We ran r2SCAN on Eu₅O₁₀Se₂I₃ in #12 and found that its computed whole band gap of the insulating spin is 3.62 eV.
We ran r2SCAN on TaNaO₂ in #194 and found that its r2SCAN gap without the coupling is 1.83 eV.